First-principles data

[r²SCAN+rVV10] TiMnRuAl(110) slab (F-43m, #216): workfunction = 4.59 eV
[r2SCAN meta-GGA] Ca2VMoN4(10-10) slab (P6_3/mmc, #194): workfunction = 2.67 eV
[r2SCAN meta-GGA] TiVPd2Si2(10-1) slab (P2_1/m, #11): workfunction = 4.31 eV
[r2SCAN meta-GGA] Ti2Mn3Al(001) slab (C2/m, #12): workfunction = 3.81 eV
[DFT (PBEsol)] YFeCuGe2 (P21/m), (10-2) surface: workfunction = 4.38 eV
[r2SCAN meta-GGA] Hf3Cr3Si3H2(001) slab (Pmmn, #59): workfunction = 3.61 eV
[r2SCAN meta-GGA] Mo3Cr (P4/nmm), (001) surface: workfunction = 3.98 eV
[r2SCAN meta-GGA] Fe2CoIr3(511) slab (Cmmm, #65): workfunction = 4.79 eV
[r2SCAN meta-GGA] Fe4CoSiB2 (I4/mcm), (102) surface: workfunction = 4.66 eV
[DFT (PBEsol)] YFe2Al2C (P4/mmm), (001) surface, no spin: workfunction = 3.20 eV
[r2SCAN meta-GGA] Fe4NiPt2 (I4/mmm), (101) surface: workfunction = 4.35 eV
[r2SCAN meta-GGA] Mn4Ir3Al(104) slab (P4/mmm, #123): workfunction = 4.65 eV
[r2SCAN meta-GGA] LuCo (I41/amd), (101) surface: workfunction = 2.94 eV
[r2SCAN meta-GGA] ThIrCu(210) slab (Pnma, #62): workfunction = 3.53 eV
[r2SCAN meta-GGA] WRe(211) slab (Fd-3m, #227): workfunction = 4.56 eV
[r2SCAN meta-GGA] Nb2V5CrBeB4 (P4/mcc), (100) surface, no spin: workfunction = 4.05 eV